{"formula": "Ca2ZrO4", "sg": "Pbam", "xc": "r2SCAN", "net magnetization [μB per atom]": 0.00}
{"formula": "monoclinic P4H6F6O2", "sg": "No. 5", "xc": "r2SCAN+rVV10", "net magnetization [μB per atom]": 0.00}
{"formula": "NiF3", "sg": "P312", "xc": "HSE06", "net magnetization [μB per atom]": 0.00}
{"formula": "hexagonal Ta3LuN4", "sg": "No. 194", "xc": "r2SCAN", "net magnetization [μB per atom]": 0.00}
{"formula": "rhombohedral OsSc2B", "sg": "No. 166", "xc": "r2SCAN", "net magnetization [μB per atom]": 0.00}
{"formula": "monoclinic BiLuO4", "sg": "No. 13", "xc": "PBE", "net magnetization [μB per atom]": 0.00}
{"formula": "cubic Ni4LuGd", "sg": "No. 216", "xc": "r2SCAN", "net magnetization [μB per atom]": 0.00}
{"formula": "orthorhombic AuMn2Cs3O4", "sg": "No. 53", "xc": "r2SCAN", "net magnetization [μB per atom]": 0.00}
{"formula": "tetragonal PbKBrF2", "sg": "No. 107", "xc": "r2SCAN+rVV10", "net magnetization [μB per atom]": 0.00}
{"formula": "rhombohedral CrBa2SbO6", "sg": "No. 160", "xc": "r2SCAN", "net magnetization [μB per atom]": 0.00}
{"formula": "tetragonal Mg2CsF5", "sg": "No. 109", "xc": "r2SCAN", "net magnetization [μB per atom]": 0.00}
{"formula": "triclinic Fe2Mn5Cd2S10", "sg": "No. 2", "xc": "r2SCAN+rVV10", "net magnetization [μB per atom]": 0.00}